Simulation summary

crystal; system; functional; remark; mean length of the stretching bonds [Å]; Cartesian force constant between the bond's two atoms (along the bond) [eV/Å²]; hydrogen-bond length from H to I [Å]
hydroxylated monoclinic HfO2(-111), with 2.3 terminal OH and 2.3 bridging OH per nm²; "band of the O-H stretch of weakly hydrogen-bonded OH bonded to Hf (the higher in wavenumber of 2 such; one mode per cell) at the reacting site after the step O-H* + HfI4 → O-HfI3* + HI, 1.3 nm² cell"; r2SCAN+rVV10; the product may have lower forms; 0.964; 48.1; 2.76